Simulation summary

With r²SCAN+D3(BJ)-ATM+SOC, we obtain for ScCu2Zn (Fm-3m) a density of states N(E) averaged over approximately EF ± 0.2 eV of 0.557 states/eV per atom and an average Fermi velocity of 5.263 10⁵ m/s.

Calculations on tetragonal SrMgZnGa2 (I-4m2) (at 1 GPa) with HISS yield a density of states N(E) averaged over approximately EF ± 0.2 eV of 0.368 states/eV per atom.

With DFT-HSE06, we obtain for cubic SrCaAg2 (Fm-3m) a density of states N(E) averaged over approximately EF ± 0.2 eV of 0.729 states/eV per atom, an average Fermi velocity of 6.264 10⁵ m/s, a G_VRH of 13.63 GPa, an E_Hill of 35.47 GPa, an elastic stiffness constant C11 of 48.17 GPa and an elastic stiffness constant C12 of 20.52 GPa.

Calculations on tetragonal MgNb2Ni3 (P4/mmm) (on the lattice of MgNb2Ir3) with DFT-PBEsol yield a density of states N(E) averaged over approximately EF ± 0.2 eV of 1.030 states/eV per atom.

Calculations on cubic MgNi3S4 (P-43m) (+1.5% shear strain between [001] and [110]) with DFT (LDA) yield a density of states N(E) averaged over approximately EF ± 0.2 eV of 0.815 states/eV per atom, a total energy per atom referenced to zero strain of 0.280 meV atom⁻¹ and a shear component of the stress tensor of 0.365 GPa.

With rev-vdW-DF2, we obtain for orthorhombic Ca2Au (Cmce) (+1% uniaxial strain along [100]) a density of states N(E) averaged over approximately EF ± 0.2 eV of 0.804 states/eV per atom.

Calculations on trigonal RuOF (P3m1) with rVV10 yield a density of states N(E) averaged over approximately EF ± 0.2 eV of 0.464 states/eV per atom, an average Fermi velocity of 0.933 10⁵ m/s, a spin polarisation near the Fermi level of 33.27 % and a largest local spin magnetic moment μ_spin of 0.586 μB.

Calculations on cubic NaLiAgBi (F-43m) with PBEsol+D3(BJ) yield a density of states N(E) averaged over approximately EF ± 0.2 eV of 0.035 states/eV per atom.

With DFT-PBEsol, we obtain for hexagonal MoRh (P-6m2) (on the lattice of RuRh) a density of states N(E) averaged over approximately EF ± 0.2 eV of 0.844 states/eV per atom and an average Fermi velocity of 5.277 10⁵ m/s.

Calculations on rhombohedral TaP (R3m) with rSCAN yield a density of states N(E) averaged over approximately EF ± 0.2 eV of 0.468 states/eV per atom and an average Fermi velocity of 3.968 10⁵ m/s.

With MGGAC, we obtain for monoclinic In2Sb2SeSTe4 (P2/m) a density of states N(E) averaged over approximately EF ± 0.2 eV of 0.280 states/eV per atom.

Calculations on tetragonal HfMo5 (P4/mmm) with rev-vdW-DF2 yield a density of states N(E) averaged over approximately EF ± 0.2 eV of 0.543 states/eV per atom.